formula	system	theory	remark	Bader charge of the reacting O atom at the transition state [e]	Bader charge of the reacting Si atom at the transition state [e]	Bader charge of the reacting Mo atom at the transition state [e]	Bader charge of the reacting Cl atom at the transition state [e]
amorphous SiO2 with 4.1 OH per nm²	reaction O-[C5H13O2Si]* + MoCl5 → O-MoCl4* + [C5H13O2Si]Cl at a full inhibitor layer of trimethoxy(propyl)silane (bound by Si(nPr)(OMe)3 + H* → SiC5H13O2* + CH4O; 2.8 per nm²), less one molecule per cell,, 1.45 nm² cell	r²SCAN+rVV10	one patch of a glass that a learned potential made; the slab has a lower form	-1.53	3.09	2.16	-0.57